First-principles data

At the r²SCAN on r²SCAN+rVV10 geometries level, a surface O atom (bonded to 2 H and Zn; donating an H bond to Cl, donating 2 H bonds to O; 0.2 Å below the adsorbate-free surface's top heavy atom) beside reacted ClF3 (split into ClF2O (with O from the slab, on In) and F (on In)) on amorphous InGaZnO4 with 6.9 OH per nm² (coverage 0.86 per nm²) (remark: one small patch, and a learned potential made the glass; the surface is metastable, as it has a lower form; other products may be lower) shows an O Bader charge (ground state) of -1.35 e and a Bader charge of O with the core hole (hole charge included) of -0.85 e.

According to ωB97M-V//ωB97X-D3(BJ), the pre-reaction adduct of MoO2Br2 with the NHSiH2NHSiH2 ring en route to MoO2(NHSiH2NHSiH2Br)Br in the gas phase (singlet; second reactant: a molecular model of a silazane ring of two Si; surface modeled: silicon nitride) (remark: not checked against measurements; a structure keeps a stray imaginary mode) has an enthalpy minus the summed enthalpies of the isolated reactants, all at 298 K of -56.0 kJ/mol.

According to ωB97M(2)//PBE0-D3(BJ), the gas-phase reaction Ru(vtms)(CO)4 → Ru(CO)4 + SiMe3(vinyl) (vtms: vinyltrimethylsilane) (remark: this method missed its lab check) has a ΔH_diss(298 K) of the bond of 143.3 kJ/mol.

According to hybrid DFT (HSE06), a zirconium monovacancy (VZr) in ordered Hf0.5Zr0.5O2 (Pc) (total spin moment of 0 μB in the -2 charge state and 1 μB in the -3 charge state, with a metastable structure in the -3 charge state) (remark: a lower electronic state was found; one charge is never the lowest (negative U); one vibration describes it poorly; the host also self-traps holes; such barriers missed their lab check, and real ones can be far lower) has a ΔE_b for hole capture, q = -3 (classical, from potential energy curves along the configuration coordinate) of 0.39 eV.

According to DFT (r2SCAN), the Si vacancy on Ru/Si-terminated CsCl-type RuSi(211) (ideal cut) (remark: not checked against measurements; this ideal face wouldn't be stable in equilibrium) has a hTST prefactor for jumps in the [01-1] direction of 7.2 THz and an imaginary frequency of the transition state for diffusion along [01-1] (absolute value) of 4.2 THz.

According to HSE06 ΔSCF on r²SCAN geometries, an O atom (neighbours Zn at 1.92 Å (which has 3 O), Zn at 2.00 Å (5 O), In at 2.08 Å (4 O); 3.13 Å from the defect) at interstitial H (charge -1; as H on metal; nearest metals Zn at 1.6 Å, In at 2.3 Å, In at 2.5 Å, Zn at 2.8 Å and In at 3.1 Å) in amorphous In-Zn oxide (In:Zn = 1:2) (remark: not checked against measurements; a learned potential made the glass; the structure isn't a minimum in HSE06; usually not the lowest form at this charge; includes a lasting rearrangement of the glass; without the cell's charged background, about 0.2 eV higher per unit of positive charge) has a ΔE_B(O 1s) with respect to the pristine-film O average of 0.34 eV.

At the PBE0-D3(BJ) on r²SCAN+rVV10 geometries level, the reaction Si-O + HCl → Si-Cl + H-O of one molecule with one Si-O bond in fluorosilicate glass (SiOF) with 7 atomic percent fluorine (model composition Si36F8O68) (one bond selected for low E_TS, r = 1.62 Å, CN(attacked Si) = 4 O, CN(leaving O) = 2 Si, θ(Si–O–Si) = 131°) (remark: the glass is a bond-switching model) shows a calculated gamma-point energy gap of the simulation cell before exposure to the molecule of 8.45 eV, a calculated Γ-point band gap of the supercell in the pre-reaction complex of 7.86 eV and a calculated zone-center band gap of the reacted supercell of 8.00 eV.

At the DD-PBE0 on HSE06 geometries level, Si on Zn's site next to a vacancy of Zn in wurtzite ZnO (P63mc) (charge +1, spin 1/2, about C1 symmetry, nucleus: Zn with 4 O at 1.94 to 2.00 Å, 2.0 Å from the atom with the most spin, the higher in isotropic coupling's size of 2 such) (remark: the isotropic part lacks core polarization) shows a ⁶⁷Zn Fermi contact parameter a of -19.2 MHz and a b(⁶⁷Zn) (hyperfine convention A∥ = a + 2b) of -1.92 MHz.

According to RPBE on rescaled r²SCAN geometries, helium at an interstitial site (He_i) in wolfram (Im-3m) (ground-state configuration, He in 4-fold W coordination, gaseous He as reservoir) (remark: not checked against measurements) has a dissolution energy neglecting zero-point vibrations of 6.51 eV and a dissolution energy with r2SCAN zero-point correction of 6.60 eV.

At the HSE06 on r²SCAN geometries level, an O atom (bonded to 2 In, 1 Ga and 1 Zn; 3.48 Å from the defect) at an O vacancy (charge +2; the missing O was bonded to 1 In, 1 Ga and 2 Zn; nearest metals Zn at 1.9 Å, Ga at 2.0 Å, In at 2.0 Å, Zn at 2.7 Å and Zn at 3.7 Å) in amorphous In-Ga-Zn oxide (In:Ga:Zn = 2:1:1) (remark: such values missed their lab check; a learned potential made the glass; includes a lasting rearrangement of the glass) shows a ¹⁷O quadrupole coupling constant (C_Q) of -2.21 MHz.

At the RPBE level, off-center Cl_La in lanthanum disilicide (I4_1/amd) (remark: not checked against measurements) shows a ΔE_f relative to the most stable Cl site (La-rich limit set by E_f = 0 for a native defect) of 2.27 eV, a ΔE_f relative to the most stable Cl site (Si-rich limit set by E_f = 0 for a native defect) of 0.00 eV and a formation energy above that of the most favorable Cl site, for chemical potentials at the middle of their allowed range of 0.59 eV.

According to optB86b-vdW, a bilayer of MoSSe (S-Mo-Se from the bottom) on WSe2 in AbA AbA stacking (sites labeled bottom to top, uppercase for anions and lowercase for cations, strained to the same lattice parameter) (remark: not checked against measurements) has a potential step (top vacuum minus bottom vacuum) of 660.8 mV.